Calculated properties

BiSbSeTe$_2$ [P2/m, No. 10] by HSE06+D3(BJ) => energy of mixing from Sb2SeTe2 and Bi2SeTe2 in the R-3m structure 1.976 meV/atom
BiSb$_3$Se$_2$Te$_4$ [Pm, No. 6] by r2SCAN+rVV10 (remark: doubtful: it includes the strain energy of another functional's geometry) => energy of mixing from Sb2SeTe2 and Bi2SeTe2 in the R-3m structure 2.020 meV/atom